Simulation summary

[DFT (r2SCAN)] SrGa2Ge in Pnma: real part of the dielectric function at 633 nm = -0.70, absorptive part ε_2 of the complex permittivity for 633 nm light = 26